Computed values

1. GaAl6PAs6 (R3m), neutral P interstitial, 42-atom cell: HSE06 computed occupied-unoccupied gap 0.259 eV, net spin magnetisation per cell 1 μ_B, largest atomic spin magnetic moment 0.304 μ_B
2. Ru₃RhAl₄ (I4/mmm), (100) surface, 10.5 Å thick layer: r2SCAN+D3(BJ) surface energy γ 2.89 J m-2
3. Y₄SiAs₂Se (I4̄m2), point defect Sb_As (site 2 of 2), sublattice concentration 1/8: HSE06 substitution energy 1.15 eV
4. Ru₆Al₅P (C2/m), point defect Zn_Al (site 2 of 3), sublattice concentration 1/10: MS-PBEl (remark: doubtful: it includes the strain energy of another functional's geometry) substitution energy 1.85 eV
5. TiV₂NiSi₂ (R3̄m): PBEsol C33 255.8 GPa, C44 104.1 GPa, νH 0.399
6. ZrMoGe (Pnma), (001) surface, 16.6 Å thick layer: r2SCAN+SOC (remark: doubtful: it includes the strain energy of another functional's geometry) surface energy γ 2.29 J m-2
7. Ti₄C₃Sb (P6₃/mmc), point defect N_C (site 2 of 2), doped with 5.56% nitrogen: r²SCAN mean density of states in a window of roughly ±0.4 eV centred on EF 0.423 states/eV per atom
8. Hf₂Sn (I4/mcm), point defect As_Sn, sublattice concentration 1/8: revTPSS mean density of states in a window of roughly ±0.4 eV centred on EF 0.443 states/eV per atom
9. ZrSe₂Cl₂ (C2/m), ultrathin sheet, 2 ML: PET-OMAD-S+D3(BJ) (machine-learned potential) cleavage energy 0.50 J m-2
10. TaMoReSe6 (Cm): HSE06+D3 computed direct band gap 1.445 eV
11. AgCu₂O₄ (P1̄), point defect Cd_Cu (site 1 of 2), doped with 25% cadmium: PBEsol a-axis lattice constant 4.948 Å, lattice parameter b 3.409 Å, length of lattice vector c 5.222 Å, avg. dopant–NN distance (4 neighbors) 2.148 Å, per-atom volume change ΔV/V0 -1.221 %
12. FeNiPt₅ (Imm2): SevenNet-0 (machine-learned potential) isotropic shear modulus μ (Hill approximation) 49.00 GPa, modulus of elasticity (Hill average) 136.8 GPa, Γ-point frequency of the computational cell's topmost phonon branch 190.3 1/cm, mixing enthalpy with respect to Immm FeNi₆ and Immm FePt₆ -29.87 meV/atom, νH 0.396, longitudinal acoustic velocity (polycrystalline average) 3.973 km/s